When a surface Ir atom (bonded to 9 Ir, and to Br of the adsorbate; 1.2 Å below the adsorbate-free surface's top heavy atom) beside intact adsorbed HBr on Ir(111), with a quarter layer of O in fcc hollows (2×2) (coverage 0.98 per nm²) is calculated with PBEsol ΔSCF on r2SCAN+rVV10 geometries (remark: at best metastable, as a reacted form is lower), the BE(Ir 4f7/2) relative to the Fermi edge with single-line experimental calibration is 60.37 eV and the Ir 4f7/2 binding energy shift relative to the substrate peak is -0.43 eV.
We ran PBEsol ΔSCF on r2SCAN+rVV10 geometries on an Ir atom (in C10H14IrO4; bonded to 3 O, and to 3 O of the surface) of the adsorbed product of the step O-H* + Ir(acac)3 → O-Ir(acac)2* + Hacac on hydroxylated α-Al<sub>2</sub>O<sub>3</sub>(0001) slab carrying 15.3 bridging OH groups per square nanometer of surface (coverage 0.73 per nm²) (remark: its lab check passed, but had no case like this; its calibration, in a metal, may not carry over; the product may have lower forms; less sure for a transition metal in a compound) and found that its Ir 4f7/2 core-electron binding energy (CEBE) from the adsorbate-free substrate's vacuum level on a scale anchored to one measured line is 66.26 eV.